Crystal  Symmetry  Method  Remark  Result
Na<sub>2</sub>NdS<sub>4</sub>Sm  No. 10  r2SCAN shifted to the HSE06 gap  4f levels left out  direct optical absorption onset E<sub>onset</sub> at 1 μm⁻¹ 3.69 eV; calculated absorption threshold measured from the band-gap energy 0.61 eV; direct optical absorption onset E<sub>onset</sub> at 10 μm⁻¹ 3.76 eV; α<sub>direct</sub> at λ = 589 nm 0.00 per μm; theoretical maximum power conversion efficiency of a 0.5 μm thick solar cell from direct absorption 0.5 %
BaGe<sub>2</sub>YZn<sub>2</sub>  No. 194  r2SCAN  -  bulk modulus 62 GPa
AgNi2RuO6  R3  r2SCAN+U  -  2p orbital population per O atom (occupied states) 4.9; occupied O 2p band center relative to the valence band maximum -3.67 eV
Au<sub>6</sub>CrZn  No. 123  r2SCAN  -  mean atomic volume 16.9 Å³ per atom
AuMgPdSc  No. 216  r2SCAN  -  D(E<sub>F</sub>) with spin-orbit interaction 0.49 per eV per atom
ZrMo2O8  P-3m1  r2SCAN  -  electron effective mass 0.96 mₑ
Br<sub>5</sub>CoCuRb  No. 15  r2SCAN+U+rVV10  -  average net Bader charge per Rb atom 0.85 e; average net Bader charge per Cu atom 0.84 e; average net Bader charge per Co atom 1.09 e; average net Bader charge per Br atom -0.56 e
C22H20F12HgN4P2  P-1  r2SCAN+rVV10  -  effective mass of holes in the [01−1] direction 0.62 mₑ; hole eff. mass (9° from bc-plane normal) 37 mₑ
C<sub>16</sub>H<sub>20</sub>Br<sub>6</sub>N<sub>6</sub>O<sub>2</sub>Re  No. 2  r2SCAN+rVV10  -  electron DOS effective mass 2.6 mₑ; conduction band effective density of states N<sub>c</sub> at room temperature 1e+20 per cm³; separation between the lowest conduction band and the next one of the same spin 0.01 eV; separation between the spin-up and spin-down conduction band minima 0.17 eV; hole effective mass m<sub>p</sub>* 40 mₑ; m<sub>dh</sub>* 10 mₑ
O<sub>12</sub>Os<sub>3</sub>Rb<sub>2</sub>U  No. 5  r2SCAN  -  DOS at E<sub>F</sub> 0.33 per eV per atom
Br<sub>6</sub>CsNaW  No. 163  r2SCAN+U+rVV10  -  magnetisation μ<sub>0M</sub> 0.067 T
ammineite (Cl<sub>2</sub>CuH<sub>6</sub>N<sub>2</sub>)  -  r2SCAN+U+rVV10  -  average spin moment m<sub>s</sub> per Cu site including the moments it induces 1 μ_B